Calculated properties

| Compound | System | Theory | Remark | Reaction energy with each species adsorbed separately [eV] |
|---|---|---|---|---|
| reaction Al(Me-amd)Cl* → Al(Me-amd)* + Cl* on Al-terminated NiAl(100) | Me-amd: N,N'-dimethylacetamidinate | optB88-vdW//rev-vdW-DF2 | this method puts whole depositions too far uphill | 0.10 |
| cleavage of CH3CNC(CH2)CH2* into CH3CNC(CH)CH2* and H* on the Al/Cu-terminated (101) surface of θ-phase CuAl2 | - | optB88-vdW//rev-vdW-DF2 | not checked against measurements | 0.59 |